First-principles data

crystal  symmetry  case  theory  result
AuIn  Fm-3m  -  DFT-PBEsol  N(E) within ~0.2 eV of E_F 0.343 states/eV per atom; structural energy difference relative to the P4/mmm form -13.21 meV per atom
TiTa3NbC5  R3m  ε_[0001] = -3%, uniaxial  DFT-r2SCAN  N(E) within ~0.2 eV of E_F 0.266 states/eV per atom